DFT results

Task: estimate the B3LYP-D4/C-PCM with no outer waters result for aqueous [In(C3H4N2)2(OH)(H2O)3]²⁺ (octahedral, singlet, ligand bound by 2 ring N, protonated at ring N ×2; ligand, in any protonation state: imidazole).
Answer: shortest bond length from In to the ligand's ring N 2.194 Å, longest bond length from In to the ligand's ring N 2.216 Å, In–O distance to the hydroxido ligand 2.065 Å, r_min(In–O_water) 2.303 Å and maximum In–O(water) bond length 2.316 Å